gaseous [Lu(NH2)3]2
functional: PBE0-D3(BJ)
shortest Lu-N bond in the coordination sphere of the central atom: 2.127 Å
longest lutetium-nitrogen distance from centre to ligand: 2.366 Å
intrinsic atomic orbital partial charge on the central lutetium: 1.25 e
QTAIM charge on the central Lu: 2.12 e
internuclear distance between the central atoms: 2.817 Å